Simulation summary

formula	space group	case	functional	result
Co2Ru	Fd-3m	-	DFT-r2SCAN	net magnetic moment μ 1.82 μ_B/atom
ilmenite NaSbO3	R-3	temperature: 300	DFT-HSE06	lattice contribution to the thermal conductivity at 300 K, maximum over all directions (Boltzmann transport, HSE06) 12.25 W/(m K); average isotopically pure lattice thermal conductivity at 300 K (BTE, HSE06) 9.24 W/(m K); fraction of the scattering of heat-carrying phonons arising from four-phonon (4ph) processes in an HSE06 Boltzmann transport calculation at 300 K 8.6 %; HSE06 BTE mean free path Λ50 at 50% thermal conductivity accumulation at 300 K 42.2 nm; a-axis lattice thermal conductivity at 300 K (BTE, HSE06) 12.25 W/(m K); lattice thermal conductivity along the b axis at 300 K from the Boltzmann transport equation with HSE06 12.25 W/(m K)
Sr3Al3Ge2SbO14	No. 150	-	DFT-r2SCAN	ε(0) 10.5
Cd2PCl2	No. 14	-	r2SCAN+rVV10	modulus of elasticity in shear 19 GPa; elastic modulus (E) 49 GPa